DFT results

Compound; Symmetry; Case; Functional; Remark; Result
SrPbHf2S4O2; Imm2; -; HSE; doubtful: it includes the strain energy of another functional's geometry; alloy formation enthalpy from the Imm2 parent compounds SrPbHf2O6 and SrPbHf2S6 0.765 meV per atom
MgZrN2; R-3m; -1% biaxial strain in the (0001) plane; r²SCAN; -; strain perpendicular to the (0001) plane 0.373 %
hafnium germanide (HfGe); Fm-3m; -; r²SCAN; -; bulk modulus B 125 GPa
Zn4As2IBr; I-4; +1.6% biaxial strain in the (100) plane, other dimensions held; DFT-LDA; -; "E_strain 3.969 meV per atom; ⟨σ∥⟩ (tension positive) 1.532 GPa"